First-principles data

| crystal | symmetry | case | functional | remark | result |
|---|---|---|---|---|---|
| 4H-SiC | - | hydrogen–aluminum complex (Hᵢ–Al_Si), 4H polytype, charge -1, spin 1/2, on the quasi-cubic site of Si, about Cs symmetry, nucleus: Si with 4 C at 1.85 to 1.90 Å, 3.89 Å from the atom with the most spin, mean of 2 alike | HSE06 | this charge is never the stable one | Voronoi atomic spin population ρ 0.022 electrons; integrated s spin density inside the atomic PAW sphere 0.004 electrons; integrated p spin density inside the atomic PAW sphere 0.013 electrons; d-orbital spin population in the atom's PAW sphere 0.001 electrons |
| beta-Si₃N₄ | - | silicon self-interstitial, charge -3, spin 1/2, about C3h symmetry, nucleus: Si with 3 Si at 2.34 Å, part of the defect and with the most spin | r²SCAN on HSE06 geometries | - | Voronoi atomic spin population ρ 0.665 electrons |
| alpha-quartz SiO2 | P3221 | Ag on Si's site, charge -2, spin 1/2, about C2 symmetry, nucleus: Si with 4 O at 1.55 to 1.66 Å, 3.34 Å from the atom with the most spin, mean of 2 alike | r²SCAN on HSE06 geometries | - | Voronoi atomic spin population ρ 0.004 electrons |
| c-Si | - | zinc–arsenic complex (Zn_Si–As_Si), charge 0, spin 1/2, about Cs symmetry, nucleus: Si with 4 Si at 2.35 to 2.36 Å, 3.81 Å from the atom with the most spin, mean of 2 alike, the higher in isotropic coupling's size of 2 such | PBEsol on HSE06 geometries | - | Voronoi atomic spin population ρ 0.016 electrons |
| zinc blende GaP | - | phosphorus–gallium divacancy (Vac_P–Vac_Ga), charge -3, spin 1/2, about Cs symmetry, nucleus: P with 4 Ga at 2.36 to 2.37 Å, 6.03 Å from the atom with the most spin, mean of 2 alike | r²SCAN on HSE06 geometries | - | Voronoi atomic spin population ρ 0.018 electrons |
| wurtzite GaN | P63mc | interstitial Fe, charge +3, spin 5/2, about C3v symmetry, nucleus: Fe with 3 N at 1.94 Å and 6 Ga at 2.43 to 2.54 Å, part of the defect and with the most spin | HSE06 | - | Voronoi atomic spin population ρ 3.830 electrons; integrated s spin density inside the atomic PAW sphere 0.016 electrons; integrated p spin density inside the atomic PAW sphere 0.044 electrons; d-orbital spin population in the atom's PAW sphere 3.727 electrons |
| Si₂N₂O | Cmc2₁, orthorhombic | copper incorporated on the silicon sublattice, charge 0, spin 3/2, about C1 symmetry, nucleus: Si with 1 O at 1.61 Å and 3 N at 1.70 to 1.75 Å, 3.11 Å from the atom with the most spin | r²SCAN on HSE06 geometries | - | Voronoi atomic spin population ρ 0.005 electrons |
| argutite (GeO₂) | - | germanium vacancy defect, charge -2, spin 1, about Ci symmetry, nucleus: O with 2 Ge at 1.90 Å, with the most spin, mean of 2 alike | r²SCAN on HSE06 geometries | - | Voronoi atomic spin population ρ 0.800 electrons |
| monoclinic HfO₂ | P2₁/c, monoclinic | hydrogen–carbon complex (Hᵢ–C_O), charge 0, spin 1/2, on the O site with 3 Hf at a mean 2.08 Å, about C1 symmetry, nucleus: Hf with 6 O at 2.03 to 2.27 Å and 1 C at 2.30 Å, 2.3 Å from the atom with the most spin | PBEsol on HSE06 geometries | this charge is never the stable one | Voronoi atomic spin population ρ 0.042 electrons |
| hafnon (HfSiO₄) | - | vacancy–nitrogen complex (Vac_O–N_O), charge +2, spin 1/2, about Cs symmetry, nucleus: Hf with 6 O at 2.00 to 2.21 Å and 1 N at 2.26 Å, 2.26 Å from the atom with the most spin | PBEsol on HSE06 geometries | - | Voronoi atomic spin population ρ -0.012 electrons |
| C | Fd-3m | As on C's site next to a vacancy of C, charge 0, spin 1/2, about C2h symmetry, nucleus: C with 4 C at 1.54 to 1.56 Å, 2.47 Å from the atom with the most spin, mean of 4 alike | r²SCAN on HSE06 geometries | - | Voronoi atomic spin population ρ 0.013 electrons |
| zinc-blende SiGe | F-43m | P on Ge's site next to a vacancy of Si, an ordered alloy, charge -2, spin 1/2, about Cs symmetry, nucleus: Si with 4 Ge at 2.40 to 2.42 Å, 6.32 Å from the atom with the most spin, mean of 2 alike | DD-PBE0 on HSE06 geometries | - | Voronoi atomic spin population ρ 0.018 electrons |
| rutile TiO2 | P42/mnm | vacancy of O, charge 0, spin 1, about C1 symmetry, nucleus: Ti with 6 O at 2.00 to 2.03 Å, with the most spin | DD-PBE0 on HSE06 geometries | - | Voronoi atomic spin population ρ 0.590 electrons |